Simulation summary

With HSE06 on r²SCAN geometries, we obtain for an In atom (bonded to 5 O; 2.52 Å from the defect) at an O vacancy holding two H (charge 0; as two H on metals; the missing O was bonded to 1 In and 3 Zn; nearest metals Zn at 1.9 Å, In at 2.0 Å, Zn at 2.1 Å, Zn at 2.9 Å and Zn at 3.1 Å) in low-density a-InGaZnO4 (ρ = 4.75 g/cm³) (remark: such values missed their lab check, which had only other elements; a learned potential made the glass) a quadrupole coupling constant C_Q of ¹¹⁵In of -99 MHz.

Calculations on CF2 on dehydrated amorphous SiO2 with strained, exposed Si and 1.4 free OH/nm² (coverage 0.69 per nm², reacted: its C on 1 O and 1 Si, inserted into a surface bond, and in the surface 1 Si-O bond opened) with rev-vdW-DF2//r²SCAN+rVV10 (remark: the same calculation in r2SCAN+rVV10 missed its lab check; one small patch, and a learned potential made the glass; the surface is metastable, as it has a lower form; other products may be lower) yield an adsorption energy with surface reaction, referenced to the gas-phase molecule (exothermic negative) of -2.63 eV.